DFT results

crystal & space group & case & method & remark & result \\
\hline
ZnNa2Br4 & Pnma & -1.5% (001) biaxial strain & GGA-PBEsol & - & energy relative to the unstrained structure 1.090 meV per atom; mean in-plane stress (negative in compression) -0.336 GPa \\
dolomite-type CaB2SnO6 & - & external pressure of 4 GPa & AM05 & - & calculated energy gap 3.87 eV \\
SnHfTe3S & Pm & +1.5% shear deformation between [010] and [100] & r2SCAN+D3(BJ) & - & energy relative to the unstrained structure 0.129 meV per atom; shear stress τ 0.087 GPa \\
Sn2Cu3Au3 & Pmm2 & - & GGA-PBE & - & N(E) within ~0.2 eV of E_F 0.272 states/eV per atom \\
Zn2Cd2S3Se & P3m1 & - & r2SCAN+rVV10 & - & effective mass of electrons 0.16 m_0 \\
SnTiBa2O6 & Fm-3m & - & TASK & - & calculated energy gap 3.84 eV \\
SnGe5N8 & Pm & -3.6% biaxial strain parallel to (001), zero out-of-plane strain & GGA-PBEsol & - & calculated direct gap E_g,dir 1.800 eV \\
GaAl2In3Se6 & - & 2D slab, uniaxial ε = +1.5% along the shortest lattice translation & HSE06@PBE & doubtful & CBM depth below vacuum 4.31 eV \\